Simulation summary

formula; space group; system; method; remark; result
Mg4SnTe5; Immm; -; PET-OMAD-S (machine-learned potential); -; lowest zone-centre optic mode frequency (negative when imaginary) 48.83 cm^-1
VAu4; I4/mmm; -1.5% biaxial strain in the (001) plane; r²SCAN; -; lowest zone-centre optic mode frequency (negative when imaginary) 33.72 cm^-1
ordered ZnS0.8Te0.2; P3m1; -1% uniaxial strain parallel to [1-100]; r²SCAN; -; lowest zone-centre optic mode frequency (negative when imaginary) 23.30 cm^-1
Cu2Zn3; P-3m1; -; PET-OMAD-S (machine-learned potential); -; lowest zone-centre optic mode frequency (negative when imaginary) 77.80 cm^-1
HfRh4Zn2Ga; P4/mmm; -; GGA-PBEsol; -; "lowest zone-centre optic mode frequency (negative when imaginary) 110.5 cm^-1; ρph(300 K) in the ab plane 8.438 micro-ohm cm; c-axis resistivity due to electron-phonon scattering at 300 K 7.482 micro-ohm cm; electron-phonon coupling strength λ 0.090; conduction-electron mean free path at 300 K 32.36 nm"
Ba2CdIn; Fm-3m; -; GGA-PBEsol; -; lowest zone-centre optic mode frequency (negative when imaginary) 54.69 cm^-1
Ti5Cu; Cmmm; -; GGA-PBEsol; -; lowest zone-centre optic mode frequency (negative when imaginary) 119.6 cm^-1
Mo2Co3Cu; P-6m2; -; GGA-PBEsol; doubtful; lowest zone-centre optic mode frequency (negative when imaginary) 72.25 cm^-1